{"formula": "FeCuZn₄", "sg": "C2/m", "xc": "r2SCAN", "mean Bader basin volume (Fe) [Å³]": 12.9, "mean Bader basin volume (Cu) [Å³]": 13.0, "mean Bader basin volume (Zn) [Å³]": 13.0}
{"formula": "FrCm(SO₄)₂", "sg": "P-3", "xc": "r2SCAN", "mean Bader basin volume (Fr) [Å³]": 41.7, "mean Bader basin volume (Cm) [Å³]": 18.1, "mean Bader basin volume (S) [Å³]": 3.6, "mean Bader basin volume (O) [Å³]": 18.0}